First-principles data

Q: What does PET-MAD-S 1.6 (machine-learned potential) give for Ga₅AlN₆ in Cm, no. 8?
A: The shear modulus (Hill average) is 113.1 GPa, the Young's modulus (Hill average) is 283.7 GPa, the Poisson's ratio (Hill average) is 0.254, the Vickers hardness (empirical estimate) is 17.08 GPa, the longitudinal speed of sound in a polycrystal is 7.777 km/s and the transverse speed of sound in a polycrystal is 4.465 km/s.

Task: estimate the DFT-r2SCAN result for B2 CoFe ((001) in-plane biaxial strain of -3.6%, no out-of-plane cell relaxation).
Answer: density of states within about 0.2 eV of the Fermi level 0.419 states/eV per atom, mean Fermi velocity 5.873 10⁵ m/s, spin polarisation near the Fermi level -40.98 % and largest spin moment on one atom 2.932 μB
In the lab, unstrained CoFe (Pm-3m) shows an ordered moment of 2.9 μB (for Fe).

Q: What does r2SCAN+rVV10 give for ordered ReS₀.₅Se₀.₇₅Te₀.₇₅ in P3m1, no. 156?
A: The density of states within about 0.4 eV of the Fermi level is 0.773 states/eV per atom.

Task: estimate the DFT-PBEsol result for GaAlO₃ in Cm, no. 8 (-1% isotropic strain within the (001) plane).
Answer: mean electron effective mass 0.32 electron masses

Task: estimate the PET-OMat-S (machine-learned potential) result for FePtPdNi in Pmmm, no. 47 (+2.4% isotropic strain within the (100) plane).
Answer: energy relative to the unstrained cell 9.822 meV/atom and mean in-plane stress, positive in tension 4.447 GPa

Task: estimate the DFT-HSE06 result for CuCr₂O₃ in C2/m, no. 12.
Answer: theoretical band gap 1.9 eV

Task: estimate the MS2 result for Zn₄SnSeTe₄ in P4mm, no. 99.
Answer: density of states within about 0.2 eV of the Fermi level 0.321 states/eV per atom

Task: estimate the DFT-PBEsol result for C2Si3 in Imm2.
Answer: volume 12 Å³ per atom

Task: estimate the DFT-PBEsol result for rocksalt VC in Fm3̄m, no. 225.
Answer: density of states within about 0.2 eV of the Fermi level 0.550 states/eV per atom, mean Fermi velocity 4.765 10⁵ m/s, shear modulus (Hill average) 229.1 GPa, Young's modulus (Hill average) 558.5 GPa, elastic constant C11 709.8 GPa and elastic constant C12 142.3 GPa
Measurements on it find a shear modulus of 157 GPa (298 K) and a Young's modulus of 430 GPa (cubic).

Task: estimate the DFT (LDA) result for HfSnO₄ in P4̄m2, no. 115.
Answer: theoretical smallest direct gap 1.955 eV

Task: estimate the PBE+D3 result for InAlPBi in P3m1, no. 156.
Answer: theoretical band gap 0.0 eV

Task: estimate the DFT-PBEsol result for ordered Na₀.₅Li₀.₅MnS₂ in Pm, no. 6.
Answer: net magnetic moment 1.0 μB per atom